First-principles data

crystal, symmetry, system, theory, remark, result
"O-deficient, Gd-doped monoclinic HfO2 (P21/c), 12.5% of cation sites holding Gd and 3.12% of O sites empty for charge neutrality", -, "clamped to the polar phase's (111) plane at +2% biaxial strain, in its own lowest orientation, one quasi-random Hf28Gd4O62 cell", HSE06 on r2SCAN+rVV10 geometries, not checked against measurements, energy above the polar Pca2_1 film 18.1 meV per formula unit
Au2 Ca1, No. 74, -, TASK, not checked against measurements, "G/A (ballistic) across (111) 0.486 ×10¹⁵ S/m²; mean ballistic G/A, averaged over all planes 0.462 ×10¹⁵ S/m²"
amorphous In-Ga oxide (In:Ga = 3:1), -, "In atom (bonded to 5 O; to 6 O without the defect; 3.60 Å from the defect) at an O vacancy holding two H (charge 0; as two H on metals; the missing O was bonded to 4 In; nearest metals In at 2.2 Å, In at 2.2 Å, In at 2.2 Å, In at 2.4 Å and In at 3.7 Å)", r²SCAN, "such values missed their lab check, which had only other elements; a learned potential made the glass; the sign means little, as η is near 1", ¹¹⁵In quadrupolar coupling constant C_Q 268 MHz; EFG asymmetry parameter η 0.94
zinc-blende GaSb, F-43m, "Si on Sb's site next to a vacancy of Sb, charge +2, atom: Ga with 1 Si at 2.39 Å and 2 Sb at 2.64 Å, 2.4 Å from the defect", r2SCAN ΔSCF, "such values missed their lab check, which had only other elements; one k-point can split like atoms by about 0.3 eV; less sure, as charge may have moved towards the hole", Ga 2p core-electron binding energy shift (ΔCEBE) relative to the pristine lattice 0.47 eV; screening contribution to the Ga 2p binding-energy shift with respect to the pristine crystal -0.12 eV